At the HSE06 ΔSCF on r2SCAN+rVV10 geometries level, a C atom (in C3H5O2; bonded to 2 O and C) of reacted EtCOOH (split into C3H5O2 (on Zr) and H (on O)) on bare monoclinic ZrO2(-111) (coverage 0.75 per nm²) (remark: its lab check passed, but had no case like this; other products may be lower; less sure, as electrons probably drifted into a level that the hole pulls down) shows a core-level C 1s binding energy (from the vacuum level of the adsorbate-free surface, calibrated to one measured line) of 293.95 eV. According to PBEsol ΔSCF on r2SCAN+rVV10 geometries, a C atom (bonded to F, and to 3 Ru of the surface) of intact adsorbed CF on Ru(0001), with a full layer of H in fcc hollows (coverage 0.99 per nm²) (remark: its lab check passed, but had no case like this; at best metastable, as a reacted form is lower; a bond of the surface opens) has a core-level C 1s binding energy (from the Fermi level, calibrated to one measured line) of 285.23 eV. At the PBEsol ΔSCF on r2SCAN+rVV10 geometries level, a C atom (bonded to 3 H and Al; one of 2 alike) of intact adsorbed AlMe2Cl on am-SiO2 with a surface F concentration of 4.1 at./nm² (surface concentration Γ = 0.69 nm⁻²) (remark: its lab check passed, but had no case like this; one small patch, and a learned potential made the glass; the surface is metastable, as it has a lower form; at best metastable, as a reacted form is lower) shows a core-level C 1s binding energy (from the vacuum level of the adsorbate-free surface, calibrated to one measured line) of 289.07 eV. At the PBEsol ΔSCF on r2SCAN+rVV10 geometries level, a C atom (in C7H5CoO2; bonded to H, 2 C and Co; one of 5 alike) of reacted CoCp(CO)2 (turned into C7H7CoNO2 (with NH2 from the slab, on Hf)) on HfO2(001) (monoclinic, aminated, 3.8 bridging NH2 + 3.8 bridging OH per nm²) (surface concentration Γ = 0.95 nm⁻²) (remark: its lab check passed, but had no case like this; the surface is metastable, as it has a lower form; other products may be lower; less sure, as electrons probably drifted into a level that the hole pulls down) shows a core-level C 1s binding energy (from the vacuum level of the adsorbate-free surface, calibrated to one measured line) of 289.18 eV.